Computed values

Q: What does r²SCAN+rVV10+SOC give for Zr on a lattice site in hcp Y (1 in 36)?
A: The substitution energy is 0.42 eV.

Q: What does DFT-HSE06 give for a Pb atom occupying a Cu lattice site (6-fold site) in Cu₄CaP₂ (space group R3̄m, rhombohedral) (1 in 16)?
A: The substitution energy is 2.83 eV.

Task: estimate the optPBE-vdW result for a vanadium atom occupying an Al lattice site in Al₂Ti₅C₃ MAX phase (1 in 8) (remark: doubtful: it includes the strain energy of another functional's geometry).
Answer: substitution energy 1.94 eV

Q: What does optB88-vdW give for Au substituting for Pt in Ca3Pt6PdB2 (space group C2/m) (1 in 18) (remark: doubtful: it includes the strain energy of another functional's geometry)?
A: The substitution energy is 0.88 eV.

Task: estimate the DFT (LDA) result for Hg substituting for Cd (site 1 of 4) in Mg3Cd4Se2Te5 (space group P1) (1 in 8) (remark: doubtful: it includes the strain energy of another functional's geometry).
Answer: substitution energy 0.43 eV

Task: estimate the OFR2 result for an Au atom occupying an In lattice site (11-fold site) in In₃Pt₂ (space group P3̄m1, trigonal) (1 in 18) (remark: doubtful: it includes the strain energy of another functional's geometry).
Answer: substitution energy 0.68 eV

Q: What does DFT-r2SCAN give for a Se atom occupying a Cl lattice site (1-fold site) in H₄Pb₂CuO₄Cl₂ (space group P4mm, tetragonal) (1 in 4)?
A: The substitution energy is 2.50 eV.

Q: What does DFT-HSE06 give for a Po atom occupying a Te lattice site in a sheet of Ti₂TeSe₆ (1 in 5) (remark: doubtful: it includes the strain energy of another functional's geometry)?
A: The substitution energy is -0.24 eV.

Task: estimate the r²SCAN+SOC result for a Li atom occupying an Ag lattice site in AgAuRhY (space group Pmmm, orthorhombic) (1 in 8).
Answer: substitution energy -0.26 eV

Q: What does DFT (LDA) give for Cd substituting for Ag in Rb3KAg2P2 (space group Pm) (1 in 8) (remark: doubtful: it includes the strain energy of another functional's geometry)?
A: The substitution energy is 0.72 eV.

Q: What does rev-vdW-DF2 give for Ga substituting for Si in Sc3Zn4Si2 (space group P31m) (1 in 6) (remark: doubtful: it includes the strain energy of another functional's geometry)?
A: The substitution energy is 0.10 eV.

Task: estimate the DFT (LDA) result for a Ca atom occupying a Mg lattice site in In₃CuIr₂Mg₃ (space group P6̄2m, hexagonal) (1 in 9) (remark: doubtful: it includes the strain energy of another functional's geometry).
Answer: substitution energy -0.17 eV

Task: estimate the r²SCAN+rVV10 result for a Si atom occupying an Al lattice site (site 8 of 15) in Al₁₃Co₄ (space group Pnnm, orthorhombic) (1 in 78).
Answer: substitution energy 0.54 eV

Task: estimate the SevenNet-l3i5 (machine-learned potential) result for a Zn atom occupying a Ga lattice site in GaHg₂CuSe₄ (space group I4̄, tetragonal) (1 in 5).
Answer: substitution energy 0.32 eV

Q: What does WC give for Sr substituting for Ba in BaZn2 (space group Imma) (1 in 8) (remark: doubtful: it includes the strain energy of another functional's geometry)?
A: The substitution energy is -0.33 eV.

Q: What does PET-MAD-S 1.6 (machine-learned potential) give for a Cd atom occupying an Ag lattice site in AgScSrTe₃ (space group P2₁/m, monoclinic) (1 in 4)?
A: The substitution energy is -0.07 eV.